Computed values

| crystal | symmetry | case | method | remark | result |
|---|---|---|---|---|---|
| Si2GeC | No. 186 | +4.5% biaxial strain in the (0001) plane | GGA-PBE | - | strain perpendicular to the (0001) plane -1.414 % |
| wurtzite CuCl | P63mc | -2% uniaxial strain along [1-100] | GFN1-xTB (tight binding) | - | min. optical phonon freq. at Γ (imag. as negative) 50.55 cm^-1 |
| Sb3B5N8 | No. 156 | - | PBE+D3(BJ) | doubtful | formation enthalpy 0.17 eV/atom |
| Zr4SSe7 | - | atomically thin sheet | GGA-PBE | - | valence band maximum below the vacuum level 5.67 eV |